DFT results

| compound | symmetry | case | functional | remark | result |
|---|---|---|---|---|---|
| Ca2CuFeO4 (calcium copper iron oxide) | P4/mmm, tetragonal | (001) plane strained biaxially by +3.6%, remaining dimensions unchanged | SevenNet-l3i5 (machine-learned potential) | - | E(ε) − E(0) 37.13 meV per atom; ⟨σ_∥⟩ (tension positive) 12.64 GPa |
| sulphotsumoite (Bi3Te2S) | - | -2.4% biaxial strain parallel to (0001) | PBE+D3+SOC | - | E(ε) − E(0) 8.169 meV per atom; ⟨σ_∥⟩ (tension positive) -1.727 GPa |
| ordered CdSe0.5Te0.5 | P3m1, trigonal | +2.25% biaxial strain parallel to (0001) | bond-order (force field) | - | E(ε) − E(0) 8.037 meV per atom; ⟨σ_∥⟩ (tension positive) 1.796 GPa |
| Co3Ni2Si10 (cobalt nickel silicide) | Immm, orthorhombic | uniaxial strain ∥ [100]: +2.4% | GFN1-xTB (tight binding) | - | E(ε) − E(0) 2.590 meV per atom; stress along the uniaxial loading direction (positive for tension) 2.378 GPa |
| ordered MnZr0.5Ti0.5O3 | R3, rhombohedral | +3.6% biaxial strain parallel to (0001) | rigid-ion Morse (force field) | not the ground state | E(ε) − E(0) 25.05 meV per atom; ⟨σ_∥⟩ (tension positive) 9.098 GPa |
| ordered Sn0.5Ge0.5Si2N4 | Pm, monoclinic | uniaxial strain ∥ [100]: +2.4% | PBE | - | E(ε) − E(0) 3.991 meV per atom; stress along the uniaxial loading direction (positive for tension) 4.639 GPa |
| ordered Ta0.25Nb0.75 | Fm-3m, cubic | -2% biaxial strain parallel to (001) | PET-OMAD-S (machine-learned potential) | - | E(ε) − E(0) 6.702 meV per atom; ⟨σ_∥⟩ (tension positive) -3.339 GPa |
| TiSi2O6 | C2, monoclinic | +1.6% biaxial strain parallel to (001) | PBEsol | - | E(ε) − E(0) 0.916 meV per atom; ⟨σ_∥⟩ (tension positive) 0.974 GPa |
| SnSiO4 | C2 | -1% uniaxial strain along [100] | PBE | - | E(ε) − E(0) 0.359 meV per atom; stress along the uniaxial loading direction (positive for tension) -0.362 GPa |
| ordered Sn0.25Si0.75C | P-43m, cubic | uniaxial [111] strain of -3.6%, laterally clamped | LDA | - | E(ε) − E(0) 22.42 meV per atom; stress along the uniaxial loading direction (positive for tension) -17.98 GPa |
| HgZn3Se2Te2 | Pmm2 | -0.5% biaxial strain in the (001) plane | PET-OMat-S (machine-learned potential) | - | E(ε) − E(0) 0.247 meV per atom; ⟨σ_∥⟩ (tension positive) -0.281 GPa |
| ordered In0.4Ga0.6As | I-4m2, tetragonal | uniaxial strain ∥ [110]: +2.25% | MACE-MPA-0 (machine-learned potential) | - | E(ε) − E(0) 1.620 meV per atom; stress along the uniaxial loading direction (positive for tension) 0.931 GPa |
| Cu2CdSnO4 | C2/m | +1% biaxial strain in the (001) plane | PBEsol+U | - | E(ε) − E(0) 1.709 meV per atom; ⟨σ_∥⟩ (tension positive) 2.100 GPa |
| pyrite-type stannic oxide | - | -2% biaxial strain parallel to (111) | PBE | - | E(ε) − E(0) 11.52 meV per atom; ⟨σ_∥⟩ (tension positive) -8.019 GPa |
| alpha-tantalum hemicarbide | - | +1% biaxial strain parallel to (0001) | PET-OMat-S (machine-learned potential) | - | E(ε) − E(0) 3.819 meV per atom; ⟨σ_∥⟩ (tension positive) 4.302 GPa |
| ordered Zn0.5Hg0.5Te | R3m, rhombohedral | -1% biaxial strain parallel to (0001) | r2SCAN+SOC | - | E(ε) − E(0) 1.632 meV per atom; ⟨σ_∥⟩ (tension positive) -0.840 GPa |
| ordered Cd0.5Zn0.5S | P3m1, trigonal | uniaxial strain ∥ [1-100]: +0.75% | Stillinger-Weber (force field) | - | E(ε) − E(0) 0.430 meV per atom; stress along the uniaxial loading direction (positive for tension) 0.829 GPa |
| karrooite (magnesium dititanate) | Cmcm, orthorhombic | +3% biaxial strain parallel to (001) | GFN1-xTB (tight binding) | - | E(ε) − E(0) 14.21 meV per atom; ⟨σ_∥⟩ (tension positive) 7.245 GPa |
| Li7Mg | P-6m2 | +0.8% biaxial strain in the (0001) plane | PBEsol | doubtful: the k-mesh, or the interpolation on it, may be too coarse | E(ε) − E(0) 0.433 meV per atom; ⟨σ_∥⟩ (tension positive) 0.296 GPa |
| ordered W0.5Mo1.5N | Imm2, orthorhombic | (001) plane strained biaxially by +3%, remaining dimensions unchanged | PET-OMat-S (machine-learned potential) | - | E(ε) − E(0) 46.16 meV per atom; ⟨σ_∥⟩ (tension positive) 18.59 GPa |
| ordered Sc0.625Al0.375N | R-3m, rhombohedral | uniaxial strain ∥ [1-100]: -3% | PBEsol | - | E(ε) − E(0) 12.19 meV per atom; stress along the uniaxial loading direction (positive for tension) -12.92 GPa |
| wurtzite cadmium selenide | - | +0.8% biaxial strain parallel to (11-20) | PET-OMAD-S (machine-learned potential) | - | E(ε) − E(0) 0.721 meV per atom; ⟨σ_∥⟩ (tension positive) 0.533 GPa |
| ordered LiTa0.5Nb0.5O3 | R-3, rhombohedral | uniaxial strain ∥ [0001]: +0.8% | MACE-MPA-0 (machine-learned potential) | - | E(ε) − E(0) 0.437 meV per atom; stress along the uniaxial loading direction (positive for tension) 1.581 GPa |
| Ba2ScTaO6 (barium scandium tantalum oxide) | Pmm2, orthorhombic | uniaxial [100] strain of +3%, laterally clamped | PBEsol | - | E(ε) − E(0) 11.15 meV per atom; stress along the uniaxial loading direction (positive for tension) 8.534 GPa |